HSE06 (VASP) predicts that O/Tc(1 ML)/Au(111) (remark: may be unconverged) has a Δφ(θ = 1/4 ML) of -0.64 eV. the mean of r²SCAN and BEEF-vdW predicts that oxygen on Th(111) (remark: may be unconverged) has a Δφ(θ = 1/4 ML) of 0.00 eV. the mean of r²SCAN and BEEF-vdW predicts that oxygen on a monolayer of Ni on Cu on Ni(111) at +4.1% strain (remark: may be unconverged) has a Δφ(θ = 1/4 ML) of 0.74 eV. HSE06 (VASP) gives oxygen on +2%-strained Ti_ML/Re(0001) (remark: may be unconverged) a Δφ(θ = 1/4 ML) of 0.35 eV. the mean of r²SCAN and BEEF-vdW predicts that a +2%-strained zirconium (0001) surface with adsorbed O atoms (remark: may be unconverged) has a Δφ(θ = 1/4 ML) of -0.18 eV. HSE06 (VASP) gives a +1.5%-strained hafnium (0001) surface with adsorbed O atoms (remark: may be unconverged) a Δφ(θ = 1/4 ML) of -0.28 eV. r²SCAN (our DFT code) predicts that oxygen on a monolayer of Fe on Ni(111) at +2% strain (remark: may be unconverged) has a Δφ(θ = 1/4 ML) of 0.52 eV. HSE06 (our DFT code) predicts that a -4.9%-strained tungsten (110) surface with adsorbed O atoms (remark: may be unconverged) has a Δφ(θ = 1/4 ML) of -0.03 eV. r²SCAN (our DFT code, k points: 12) gives O_ads on Ir/Pd(111) capped with one monolayer of Re (strain = -4.9%) (remark: may be unconverged) a Δφ(θ = 1/4 ML) of 0.01 eV. r²SCAN (our DFT code) predicts that oxygen on +2%-strained Pt_ML/Au(111) (remark: may be unconverged) has a Δφ(θ = 1/4 ML) of -0.03 eV. the mean of r²SCAN and BEEF-vdW predicts that a +4.2%-strained nickel (111) surface with adsorbed O atoms (remark: may be unconverged) has a Δφ(θ = 1/4 ML) of 0.84 eV. BEEF-vdW (Quantum ESPRESSO, free layers: 2, layers: 4) gives oxygen on a monolayer of Pt on Ag(111) at +3.4% strain (remark: may be unconverged) a Δφ(θ = 1/4 ML) of -0.02 eV. BEEF-vdW (Quantum ESPRESSO, free layers: 2, layers: 4) gives atomic oxygen on the Cu–Cu–V(110) surface strained by +2% (remark: may be unconverged) a Δφ(θ = 1/4 ML) of 0.52 eV.